At the rev-vdW-DF2 level, RuCl adsorbed on Al/Ru-terminated RuAl(110) shows a shortest bond from adsorbate Ru to surface Ru of 2.34 Å, a shortest bond from adsorbate Ru to surface Al of 2.63 Å and a Ru-Cl bond length within the adsorbate of 2.23 Å.

At the rev-vdW-DF2 level, Ru(CH2CHCHCH2)(PhEt) adsorbed on Ru(0001) precovered with 5.0 O per nm² (1.59 nm² cell, PhEt: ethylbenzene) (remark: a pose with a barely broken bond is lower; an adsorbed state may be short-lived) shows a shortest bond from adsorbate Ru to surface Ru of 2.46 Å, a shortest bond from adsorbate C to surface Ru of 2.17 Å, a shortest bond from adsorbate H to surface Ru of 2.00 Å, a longest Ru-C bond length within the adsorbate of 2.30 Å and a longest C-C bond length within the adsorbate of 1.52 Å.